1. SiC in P63mc, C on Si's site at the double Shockley stacking fault (6,2) on (0001), 4H polytype, Zhdanov numbers counted towards the Si face, charge 0: r2SCAN (VASP) (remark: not checked against measurements) segregation energy at the site closest to the fault plane (relative to the bulk cubic site, negative if bound) 0.007 eV